1. bulk Ge (Fd-3m) containing Bi_Ge defects at a site fraction of 1.85% (8.1×10²⁰ cm⁻³), non-SOC calculation, ordered array of neutral impurities, host at its undoped r2SCAN lattice constants, conduction band edge defined at L: HSE06 on r²SCAN geometries (remark: not checked against measurements) energy of the conduction valley at Γ relative to the band edge (undoped host) -0.035 eV, energy of the conduction valley at 0.81 of the way from Γ to X relative to the band edge (undoped host) 0.318 eV, change on doping in the energy of the conduction valley at 0.81 of the way from Γ to X relative to the band edge -0.010 eV
2. bulk Ge (Fd-3m) containing Ga_Ge defects at a site fraction of 1.85% (8.1×10²⁰ cm⁻³), non-SOC calculation, ordered array of neutral impurities, host at its undoped r2SCAN lattice constants, conduction band edge defined at L: TASK on r²SCAN geometries (remark: not checked against measurements) energy of the conduction valley at Γ relative to the band edge (undoped host) -0.077 eV, change on doping in the energy of the conduction valley at Γ relative to the band edge 0.004 eV, energy of the conduction valley at 0.81 of the way from Γ to X relative to the band edge (undoped host) 0.439 eV, change on doping in the energy of the conduction valley at 0.81 of the way from Γ to X relative to the band edge -0.010 eV
3. Ge (Fd-3m) with Sn on 0.463% of the Ge sites (2.0×10²⁰ cm⁻³), periodic array of neutral dopants, at the undoped r2SCAN lattice, no spin-orbit coupling, conduction band edge taken at L: LAK on r²SCAN geometries (remark: not checked against measurements) energy of the conduction valley at Γ relative to the band edge (undoped host) 0.032 eV, change on doping in the energy of the conduction valley at Γ relative to the band edge 0.000 eV, energy of the conduction valley at 0.81 of the way from Γ to X relative to the band edge (undoped host) 0.301 eV, change on doping in the energy of the conduction valley at 0.81 of the way from Γ to X relative to the band edge -0.006 eV
4. bulk Ge (Fd-3m) containing Bi_Ge defects at a site fraction of 0.463% (2.0×10²⁰ cm⁻³), non-SOC calculation, ordered array of neutral impurities, host at its undoped r2SCAN lattice constants, conduction band edge defined at L: DFT (r2SCAN) (remark: not checked against measurements) energy of the conduction valley at Γ relative to the band edge (undoped host) -0.062 eV, change on doping in the energy of the conduction valley at Γ relative to the band edge 0.006 eV, energy of the conduction valley at 0.81 of the way from Γ to X relative to the band edge (undoped host) 0.346 eV, change on doping in the energy of the conduction valley at 0.81 of the way from Γ to X relative to the band edge -0.006 eV